First-principles data

Formula & Symmetry & System & Functional & non-dissociative O2 adsorption energy with the RPBE functional [eV] \\
\hline
Pt2In3 & P-3m1 & (01-11) surface plane & RPBE & -0.44 \\